formula & case & theory & remark & ionisation energy (face near the dopants) [eV] & ionisation energy (far face) [eV] & electron affinity (face near the dopants) [eV] & electron affinity (far face) [eV] & calculated band gap (counting any surface states) [eV] \\
\hline
isolated slab with 6 metal-atom layers built from bulk P42/nmc Hf$_{0.5}$Zr$_{0.5}$O$_2$ in the (101) orientation & indexed on a 3.6 × 3.6 × 5.2 Å cell, Hf and Zr in alternate planes, bare, doped with 1 N for O and 1 F for O per 45 Å² cell, dopants in the outermost cation layer & one-shot HSE06 on r2SCAN+rVV10 orbitals and geometries & not checked against measurements; the doped film is only metastable; the k-mesh can miss a band edge & 7.47 & 7.72 & 2.02 & 2.27 & 5.45 \\